{"formula": "ordered Ge₀.₅Sn₀.₅O", "sg": "#99", "xc": "rev-vdW-DF2", "a-axis length [Å]": 3.724, "c [Å]": 4.618, "volumetric mass density [g/cc]": 5.791, "mean nearest-neighbor separation [Å]": 2.136}
{"formula": "ScAgSTe", "sg": "#25", "xc": "PBEsol", "remark": "without LO-TO splitting", "highest phonon wavenumber at q = 0 (without LO–TO splitting) [cm^-1]": 317}
{"formula": "PtNi₃GeSi₃", "sg": "#6", "case": "uniaxial strain ε = -1.2% along [010]", "xc": "PBE", "electronic density of states near the Fermi level (within about 0.2 eV) [states/eV per atom]": 0.314}
{"formula": "ordered Ga₀.₈₇₅Al₀.₁₂₅P", "sg": "#156", "case": "-3% biaxial (0001) strain at constant perpendicular cell length", "xc": "GFN1-xTB (tight binding)", "strain energy Es [meV atom⁻¹]": 23.12, "direction-averaged in-plane stress σip (positive for tension) [GPa]": -5.935}